{"formula": "non-crystalline SiO2 with 4.1 surface OH groups per square nanometer", "case": "reaction O-H* + TaCl5 → O-TaCl4* + HCl at a full inhibitor layer of (dimethylamino)trimethylsilane (bound by SiMe3(NMe2) + H* → SiC3H9* + C2H7N; 2.8 per nm²), 1.45 nm² cell", "xc": "HSE06-D3(BJ)//r2SCAN+rVV10", "remark": "not checked against measurements; one patch of a glass that a learned potential made; the slab has a lower form", "TS energy relative to separated reactants [eV]": 1.61, "E_a from the adsorbed state [eV]": 2.30, "transition-state destabilization by the inhibitor (positive if raised), inhibited minus uninhibited surface at their respective best sites [eV]": 2.06, "energy of the adsorbed products relative to the separated reactants [eV]": 0.29, "ΔE_rxn (separated reactants → separated products) [eV]": 0.52}